Crystal  Symmetry  Method  Mean nearest-neighbour (NN) separation for iodine [Å]
Cs2InCrI3Cl3  Fmm2  HSE06  2.784
Tl$_{2}$HfCl$_{4}$I$_{2}$  C2/m  GGA-PBEsol  2.861